Simulation summary

Na3Fe4O8 in P1, element: Fe; r2SCAN; principal component of the electric field gradient at the iron nucleus -4.52 10²¹ V/m²; EFG asymmetry parameter η at Fe 0.72